Calculated properties

formula, system, functional, result
free pair of neutral cobalt and silver atoms, lowest-energy electronic state found, scalar-relativistic r²SCAN, highest occupied orbital energy (2.2 Å apart) -3.64 eV
an isolated pair of neutral Ca and Sr atoms, lowest electronic state found, scalar-relativistic r²SCAN, highest occupied orbital energy (1.2 Å apart) -2.89 eV; highest occupied orbital energy (1.3 Å apart) -2.77 eV; highest occupied orbital energy (1.4 Å apart) -2.60 eV; highest occupied orbital energy (1.5 Å apart) -2.69 eV; highest occupied orbital energy (1.6 Å apart) -2.50 eV; highest occupied orbital energy (1.8 Å apart) -2.10 eV